Calculated properties

Crystal	Symmetry	System	Functional	Near-Fermi-level density of states (DOS, window half-width ≈ 0.4 eV) [states/eV per atom]	DOS spin polarization near EF [%]	Total spin moment per cell [μ_B]	Largest atomic spin magnetic moment [μ_B]
Ni9Zn2Sb	P4/mmm	As substituting for Sb, 1 in 4	optPBE-vdW	1.047	-26.48	9.134	0.404